Computed values

formula & space group & case & functional & computed widest gap near the Fermi level [eV] & computed gap between filled and empty levels [eV] \\
\hline
orthorhombic strontium indium phosphide (Sr3In2P4) & Pnnm & point defect Tl_In, 12.5% Tl doping & DFT (r2SCAN) & 0.821 & 0.821 \\